formula & system & method & remark & coverage-induced change in adsorption energy from the clean surface (positive if weaker) [eV] \\
\hline
Rh(MeCp) adsorbed on Rh(211) precovered with 5.6 O per nm² & 1.07 nm² cell & RPBE//rev-vdW-DF2 & the same calculation in rev-vdW-DF2 missed its lab check on clean surfaces; an adsorbate's ring lies on the surface, and has nearly left its metal; the search may have missed a lower arrangement of the layer; it binds differently on the clean surface & 0.60 \\
HCO adsorbed on Ru(0001) with an F precoverage of 11.8 nm⁻² & 1.02 nm² cell & rev-vdW-DF2 & this method missed its lab check on clean surfaces; an adsorbed state may be short-lived & 0.92 \\
SiHI$_{2}$ on Cp-covered CoSi(100) (mixed Co/Si termination, initially 1.9 Cp ligands per nm²) & 1.56 nm² cell & RPBE//rev-vdW-DF2 & the same calculation in rev-vdW-DF2 missed its lab check on clean surfaces; the clean surface's cell may differ in width & 0.34 \\
IrCp(CO)2 adsorbed on Ir(111) precovered with 5.6 NH per nm² & 1.61 nm² cell & r2SCAN+rVV10//rev-vdW-DF2 & the same calculation in rev-vdW-DF2 missed its lab check on clean surfaces; the layer rearranges into a lower form than its reference; an adsorbate's ring lies on the surface, and has nearly left its metal; the layer has a lower arrangement that the search missed; the search may have missed a lower arrangement of the layer; it binds differently on the clean surface & 1.15 \\
NO adsorbed on Mo(110) precovered with 1.7 PhEt per nm² & 1.75 nm² cell, PhEt: ethylbenzene & r2SCAN+rVV10//rev-vdW-DF2 & the same calculation in rev-vdW-DF2 missed its lab check on clean surfaces; the search may have missed a lower arrangement of the layer; the clean surface's cell may differ in width & -0.13 \\
Si$_{2}$H$_{6}$ on Mo$_{3}$Si(110) with Si termination and an F precoverage of 14.8 per nm² & 1.35 nm² cell & optB88-vdW//rev-vdW-DF2 & the same calculation in rev-vdW-DF2 missed its lab check on clean surfaces; the surface itself rearranges; the layer rearranges into a lower form than its reference; it may split as it lands; an adsorbate has partly split; may include a further rebuilding of the surface; it binds differently on the clean surface & 1.09 \\
atomic H adsorbed on Si-terminated CoSi2(111) precovered with 2.7 Me-amd per nm² & 1.49 nm² cell, Me-amd: N,N'-dimethylacetamidinate & rev-vdW-DF2 & this method missed its lab check on clean surfaces; the layer rearranges into a lower form than its reference; the clean surface's cell may differ in width & 0.05 \\